trigonal BrCd2Cl3 (space group P3m1, no. 156) by PBE+D3(BJ) → lattice parameter a 3.892 Å, unit-cell parameter c 11.90 Å, theoretical density 4.371 g cm⁻³, mean nearest-neighbor separation 2.680 Å, mean bond length at the Cd site for 6-fold coordination 2.689 Å
monoclinic Ge3Sb2Se3Te3 (space group Cm, no. 8) by DFT (PBEsol) → V/N 27 Å³ per atom
tetragonal HfNi4P2 (space group P42/mnm, no. 136) by DFT (PBEsol) → E_f -0.9 eV per atom
NaLiTaNbO6 (space group R3) by DFT (PBEsol) (remark: doubtful) → me* 2.20 m_e